Within r2SCAN meta-GGA, the hafnium titanium carbide Hf2TiC2 [C2/m, monoclinic] is found to have a resistivity times mean free path along worst axis of 36.4 ×10⁻¹⁶ Ω m².
the calcium gallium antimonide CaGaSb [Cmcm, orthorhombic] was studied in r2SCAN+rVV10, where its resistivity times mean free path along worst axis equals 352 ×10⁻¹⁶ Ω m².
Within r2SCAN meta-GGA, VZnAl2 intermetallic [I-4m2, tetragonal] is found to have a resistivity times mean free path along worst axis of 19.9 ×10⁻¹⁶ Ω m² and a spin polarisation of current of -94 %.
the rubidium cerium protactinium selenide Rb2CePaSe4 [P2/m, monoclinic] was studied in r2SCAN+rVV10, where its resistivity times mean free path along worst axis equals 166 ×10⁻¹⁶ Ω m² and its spin polarisation of current equals 98 %.